Calculated properties

MnFeCu4Ga6 in I4/mmm
functional: GGA-PBEsol
density of states within about 0.4 eV of the Fermi level: 0.494 states/eV per atom
spin polarisation near the Fermi level: -23.29 %
largest spin moment on one atom: 0.589 μB

La2TiIr4Ge3 in P-4m2
functional: r2SCAN meta-GGA
density of states within about 0.4 eV of the Fermi level: 0.631 states/eV per atom

V4Co3Ru in Im-3m
functional: r2SCAN+rVV10
density of states within about 0.4 eV of the Fermi level: 0.748 states/eV per atom
spin polarisation near the Fermi level: 64.95 %
largest spin moment on one atom: 1.521 μB

Ni9ZnSi2 in P4/mmm, neutral Zn_Si defect, cell size N_atoms = 48
functional: r2SCAN+rVV10
density of states within about 0.4 eV of the Fermi level: 0.659 states/eV per atom
spin polarisation near the Fermi level: -45.68 %
net spin moment of the cell: 10.32 μB
largest spin moment on one atom: 0.477 μB

MoPt2 in Cmcm, neutral V_Mo defect, cell size N_atoms = 36
functional: GGA-PBEsol
density of states within about 0.4 eV of the Fermi level: 0.662 states/eV per atom

SrPd3Au2 in P6/mmm, neutral Pd interstitial, 36-atom cell
functional: DFT-LDA
density of states within about 0.4 eV of the Fermi level: 0.628 states/eV per atom

Sr2Pt3InGe4 in P-4m2
functional: AM05
density of states within about 0.4 eV of the Fermi level: 0.414 states/eV per atom

CaZn11 in I41/amd
functional: r2SCAN+D3(BJ)-ATM
density of states within about 0.4 eV of the Fermi level: 0.179 states/eV per atom